First-principles data

We ran r2SCAN+rVV10 on a gain peak (mostly the O-H stretch of hydrogen-bonded OH bonded to Si; the lower in wavenumber of 2 such) in the infrared difference spectrum (after less before, reacting groups only, field normal to the surface, 20 cm-1 line width) of the step O-H* + Si(nPr)(OMe)3 → O-Si(nPr)(OMe)2* + MeOH on amorphous SiO2 with 4.1 OH per nm² (1.5 nm² cell) (remark: such values missed their lab check in r2SCAN+rVV10; one small patch, and a learned potential made the glass; the product may have lower forms) and found that its ω_harm is 3410 cm⁻¹.